Within hybrid DFT (HSE06), the (001) face of YPdGa in Pnma (film thickness 3.8 Å) is found to have a workfunction of 2.82 eV.